Simulation summary

Al1 Cd1 In1 Se1 Te3 in P1 by DFT (r2SCAN) => formation energy -0.6 eV per atom
Cu1 S1 Sb1 Si1 in R3m by AM05 (remark: doubtful: it includes the strain energy of another functional's geometry) => formation energy -0.1 eV per atom
β-WB in Cmcm by DFT-PBEsol => formation energy -0.4 eV per atom; vs measured: WB (tetragonal, I41/amd): formation enthalpy -66.1 kJ/mol (298 K)
Ba1 Cu2 Mg2 in I4/mmm by MS1 => formation energy 0.0 eV per atom
ordered PbGe3.5Si0.5 in Imm2 by hybrid DFT (HSE06) => formation energy 0.2 eV per atom
CoSi in C2/m by DFT (r2SCAN) => formation energy -0.4 eV per atom; vs measured: CoSi (P213): formation enthalpy -100.4 kJ/mol (298 K)
Cd1 O3 Sn1 in C2/m by r²SCAN+rVV10 => formation energy -1.6 eV per atom
AlGaPN in I-4m2 by optB88-vdW => formation energy 0.0 eV per atom
Ag1 Li1 Sc2 Se3 Te1 in P1 by PET-MAD-S 1.6 (machine-learned potential) => formation energy -1.3 eV per atom
As1 B3 In1 P1 Sb2 in P1 by r²SCAN+rVV10 => formation energy 0.2 eV per atom
P1 Sc1 Ti1 in P4/nmm by hybrid DFT (HSE06) (remark: doubtful: it includes the strain energy of another functional's geometry) => formation energy -1.3 eV per atom
Al4 Co1 Ge2 La1 in R-3m by SevenNet-l3i5 (machine-learned potential) => formation energy -0.5 eV per atom
Ba1 Br1 N1 Sr1 in R-3m by WC (remark: doubtful: it includes the strain energy of another functional's geometry) => formation energy -1.4 eV per atom
Co4 Ge4 Zr3 in Immm by PET-OMat-S (machine-learned potential) => formation energy -0.7 eV per atom
Hf4RuAl in I422 by hybrid DFT (HSE06) => formation energy -0.3 eV per atom
In1 Sb2 Sc1 Te6 in R3m by rVV10 => formation energy -0.4 eV per atom